Formula	Symmetry	System	Functional	Remark	Result
4H-SiC	P6$_{3}$mc, hexagonal	titanium-beryllium pair (Ti$_{Si}$–Be$_{Si}$), 4H stacking, defect charge -2, Si site with 4×C at 1.89 to 1.90 Å plus Si site with 4×C at 1.88 to 1.89 Å	DFT (r2SCAN)	-	Bader charge of C (one atom 1.2 Å from the defect's centre) -2.43 e; Bader charge of C (one atom 2.0 Å from the defect's centre) -2.74 e; Bader charge of C (mean over 2 atoms 2.6 Å from the defect's centre) -2.54 e; Bader charge of Si (mean over 2 atoms 2.7 Å from the defect's centre) 2.73 e; Bader charge of C (mean over 2 atoms 3.0 Å from the defect's centre) -2.75 e; Bader charge of C (one atom 3.4 Å from the defect's centre) -2.55 e
a-Al$_{2}$O$_{3}$ with OH coverage of 7.2 nm⁻²	-	C atom (in C12H31MoN4; bonded to 3 H and N; C-N 1.46 Å; one of 3 alike) of reacted Mo(NtBu)2(NMe2)2 (turned into C12H31MoN4 (with H from the slab, on O)), coverage = 0.45/nm2	r²SCAN on r²SCAN+rVV10 geometries	one small patch, and a learned potential made the glass; the surface is metastable, as it has a lower form; other products may be lower	Bader charge of C (ground state) 0.40 e; Bader charge of C (with the core hole, counting its charge) -0.77 e; adsorbate's gain of Bader electrons with the core hole (which overstates the charge transfer) 0.07; range of the initial-state C 1s shifts over the like atoms (highest less lowest) 0.20 eV
bare monoclinic-phase HfO$_{2}$ ($\bar{1}$11) substrate	-	C atom (in C3H5O2; bonded to 2 O and C) of reacted EtCOOH (split into C3H5O2 (on Hf) and H (on O)), coverage = 0.76/nm2	r²SCAN on r²SCAN+rVV10 geometries	other products may be lower	Bader charge of C (ground state) 1.63 e
bare θ-TaN(0001), ending in Ta	-	C atom (in C2H6Si; bonded to 3 H and Si) of reacted SiMe3Cl (split into C2H6Si (on Ta), CH3 (on Ta) and Cl (on Ta)), coverage 1.12 per nm²	r²SCAN on r²SCAN+rVV10 geometries	the surface is metastable, as it has a lower form; other products may be lower	Bader charge of C (ground state) -0.75 e; Bader charge of C (with the core hole, counting its charge) -1.36 e; adsorbate's gain of Bader electrons with the core hole (which overstates the charge transfer) 0.75
bare Cu(111) slab	-	C atom (bonded to 2 H and 2 C; one of 2 alike) of intact adsorbed (di-sec-butylamino)silane, coverage = 1.14/nm2	r²SCAN on r²SCAN+rVV10 geometries	-	Bader charge of C (ground state) 0.02 e; Bader charge of C (with the core hole, counting its charge) -1.07 e; adsorbate's gain of Bader electrons with the core hole (which overstates the charge transfer) 0.47
GaN(0001) with 75% NH$_{2}$ and 25% NH$_{3}$ on the top-layer Ga sites	-	C atom (in CHO2, which has no bond to the surface; bonded to H and 2 O) of reacted HCOOH (split into CHO2 (with no bond to the surface) and H (on N)), coverage = 0.95/nm2	r²SCAN on r²SCAN+rVV10 geometries	the slab has an unscreened polarization field; other products may be lower; less sure, as electrons probably drifted into a level that the hole pulls down	Bader charge of C (with the core hole, counting its charge) 0.49 e; adsorbate's gain of Bader electrons with the core hole (which overstates the charge transfer) 0.16
bare Rh(111)	-	C atom (bonded to H and 2 C, and to Rh of the surface; one of 6 alike) of intact adsorbed CoCp2, coverage 1.01 per nm²	r²SCAN on r²SCAN+rVV10 geometries	partly dissociated, with a bond stretched by over 18%; includes a rearrangement of the slab	Bader charge of C (ground state) -0.10 e; Bader charge of C (with the core hole, counting its charge) -1.17 e; adsorbate's gain of Bader electrons with the core hole (which overstates the charge transfer) 0.89; range of the initial-state C 1s shifts over the like atoms (highest less lowest) 0.45 eV
amorphous SiO$_{2}$ with 4.1 F atoms/nm²	-	C atom (bonded to 3 H and C) of intact adsorbed BuPO3H2, coverage = 0.69/nm2	r²SCAN on r²SCAN+rVV10 geometries	one small patch, and a learned potential made the glass; the surface is metastable, as it has a lower form	Bader charge of C (ground state) 0.02 e; Bader charge of C (with the core hole, counting its charge) -1.08 e; adsorbate's gain of Bader electrons with the core hole (which overstates the charge transfer) 0.05
OH/H-terminated Si(100)-(2×1) (one of each per dimer, all OH on the same side of the dimer row)	-	C atom (in a molecule with no bond to the surface; bonded to 2 H, O and C) of intact adsorbed SiMe3(OEt), coverage = 0.85/nm2	r²SCAN on r²SCAN+rVV10 geometries	the surface is metastable, as it has a lower form	Bader charge of C (ground state) 0.52 e; Bader charge of C (with the core hole, counting its charge) -0.56 e; adsorbate's gain of Bader electrons with the core hole (which overstates the charge transfer) 0.07
bare β-Ga2O3(010)	-	C atom (bonded to 3 H and C; C-C 1.52 Å) of intact adsorbed acetylacetone (enol), coverage 0.73 per nm²	r²SCAN on r²SCAN+rVV10 geometries	the surface is metastable, as it has a lower form; at best metastable, as a reacted form is lower; a bond of the surface opens	Bader charge of C (ground state) 0.00 e; Bader charge of C (with the core hole, counting its charge) -1.13 e; adsorbate's gain of Bader electrons with the core hole (which overstates the charge transfer) 0.20
Si0.5Ge0.5(100)-(2×1), with one Cl on each dimer atom	-	C atom (in C2H5; bonded to 2 H and C, and to Ge of the surface) of reacted GaEt3 (split into C4H10ClGa (with Cl from the slab, on Cl) and C2H5 (on Ge)), coverage 0.82 per nm²	r²SCAN on r²SCAN+rVV10 geometries	one random arrangement of the alloy; other products may be lower	Bader charge of C (ground state) -0.28 e; Bader charge of C (with the core hole, counting its charge) -1.19 e; adsorbate's gain of Bader electrons with the core hole (which overstates the charge transfer) 0.49
bare Co(0001) slab	-	C atom (bonded to H and 2 C; one of 5 alike) of intact adsorbed MgCp2, coverage = 1.19/nm2	r²SCAN on r²SCAN+rVV10 geometries	partly dissociated, with a bond stretched by over 18%; at best metastable, as a reacted form is lower	Bader charge of C (ground state) -0.09 e; Bader charge of C (with the core hole, counting its charge) -1.28 e; adsorbate's gain of Bader electrons with the core hole (which overstates the charge transfer) 0.70; range of the initial-state C 1s shifts over the like atoms (highest less lowest) 0.19 eV